DFT results

With r2SCAN, we obtain for Ba2Gd(BO3)2Cl (space group P21/m) (at 300 K) a phononic part of the thermal conductivity for heat flow along the crystallographic a axis of 1.3 W/(m K), a κL,b of 1.3 W/(m K) and a LTC along the c-axis of 1.0 W/(m K).